DFT results

crystal & system & functional & remark & result \\
\hline
P63mc InN containing 2.0×10²¹ cm⁻³ of C_In substitutional defects (6.25% of In sites) & periodic array of neutral dopants, at the undoped r2SCAN lattice, a competing form, site symmetry 3m & r2SCAN meta-GGA & not checked against measurements & energy relative to the preferred form with site symmetry m 1.43 eV; average distance from C to its nearest neighbors 1.866 Å; minimum nearest-neighbour distance of C 1.415 Å; largest distance from C to a nearest neighbor 3.220 Å; deviation of the carbon position from the ideal site 0.62 Å \\
3C-SiC (F-43m) with Mn on 3.12% of the C sites (1.5×10²¹ cm⁻³) & periodic array of neutral dopants, at the undoped r2SCAN lattice, second-lowest competing form, site symmetry -43m & r2SCAN meta-GGA & not checked against measurements & energy relative to the preferred form with site symmetry m 1.15 eV; average distance from Mn to its nearest neighbors 2.145 Å; deviation of the manganese position from the ideal site 0.00 Å; total magnetization per dopant atom 1.06 μB \\